{"formula": "monoclinic ordered Hf0.5Zr0.5O2", "sg": "#14", "case": "(001) slab", "xc": "r2SCAN", "E_surf [J/m^2]": 1.54}
{"formula": "monoclinic Ca3YTi4O12 (calcium yttrium titanium oxide)", "sg": "#6", "case": "(121) slab", "xc": "r2SCAN+rVV10", "E_surf [J/m^2]": 1.57}
{"formula": "monoclinic LiNb3O8 (lithium niobium oxide)", "sg": "#14", "case": "(10-2) slab", "xc": "r2SCAN", "E_surf [J/m^2]": 0.98}
{"formula": "orthorhombic In4Se3 (indium selenide)", "sg": "#58", "case": "(010) slab", "xc": "r2SCAN", "E_surf [J/m^2]": 0.21}